Simulation summary

DFT (PBEsol) run on tetragonal SbScSr in #139 finished: formation energy from the elements = -0.8 eV atom⁻¹
DFT (PBEsol) run on trigonal Ga2GeNi2 in #164 finished: formation energy from the elements = -0.4 eV atom⁻¹
DFT (PBEsol) run on tetragonal BGa2In2Sb5 in #119 finished: volume = 28 Å³ per atom
MS-B86bl run on rhombohedral BaF6Ni in #166 finished: formation energy from the elements = -2.4 eV atom⁻¹
PBEsol+DMFT run on tetragonal Li2MgSe4Ti in #82 finished: largest persistent d-electron local moment in the paramagnet = 0.040 μB, maximum short-time (τ = 0) d-shell moment = 1.467 μB
DFT (PBEsol) run on Cd2Zn3Te5 in R3m finished: formation energy from the elements = -0.4 eV atom⁻¹
DFT (PBEsol) run on Hf3MoAl2 in P-3m1 (remark: without LO-TO splitting) finished: top zone-centre optical mode = 319 1/cm
PET-OMat-S (machine-learned potential) run on orthorhombic CdCu2Se4Si in #31, +2% uniaxial strain along [100], other dimensions held finished: lowest q = 0 optical phonon frequency ν_opt (minus sign if imaginary) = 31.53 1/cm
r2SCAN meta-GGA run on LaTaO4 in Cmc21, -1.5% biaxial strain in the (100) plane finished: lowest q = 0 optical phonon frequency ν_opt (minus sign if imaginary) = 38.30 1/cm
PET-OMAD-S (machine-learned potential) run on orthorhombic Al4InSb5 in #44, +1.5% biaxial strain in the (001) plane finished: energy relative to the unstrained structure = 3.014 meV per atom, direction-averaged in-plane stress σip (positive for tension) = 1.057 GPa
revTPSS run on rhombohedral LuNaPo2 in #166 finished: CBM effective mass = 0.42 m₀
PET-OMAD-S+D3(BJ) (machine-learned potential) run on monoclinic Ag2In2Se3Te in #5 finished: VRH shear modulus G = 12.49 GPa, E_VRH = 34.74 GPa, νH = 0.391, longitudinal sound velocity vl (polycrystalline) = 3.381 km s⁻¹, transverse sound velocity vt of the polycrystalline aggregate = 1.433 km s⁻¹, Debye characteristic temperature from elastic data = 159.6 K
HSE06 hybrid DFT run on ScTi2Nb3Mo3Ga3 in Cmm2 finished: formation energy from the elements = -0.3 eV atom⁻¹
HSE06 hybrid DFT run on tau-AlMn, -1% uniaxial strain along [100] (remark: doubtful; without LO-TO splitting) finished: top zone-centre optical mode = 268 1/cm
DFT (PBEsol) run on LaIrZn in P-6m2 finished: volume = 21 Å³ per atom
SevenNet-l3i5 (machine-learned potential) run on rhombohedral Co3CuNbTa in #160 finished: lowest q = 0 optical phonon frequency ν_opt (minus sign if imaginary) = 49.26 1/cm